[PBE0] As4GeS8 (F-43m), at 4.5 GPa: calculated bandgap energy = 2.19 eV
[DFT-HSE06] LaNi4Sb2 (No. 166): calculated bandgap energy = 0.00 eV
[DFT-HSE06] FePt2Rh (No. 119): calculated bandgap energy = 0.00 eV
[PBEsol+DMFT] BaRh3Zn2 (No. 191): calculated bandgap energy = 0.00 eV
[HSE06+D3(BJ)] C5H6N2O4 (P-1), at 6 GPa: calculated bandgap energy = 4.41 eV
[DFT-HSE06] BaOsF6 (No. 148): calculated bandgap energy = 2.18 eV
[r²SCAN+SOC] Hf4Mo (No. 12): calculated bandgap energy = 0.00 eV
[MN12-L] ZnAu2Ga (No. 194), at the lattice parameters of MgAu2Ga: calculated bandgap energy = 0.00 eV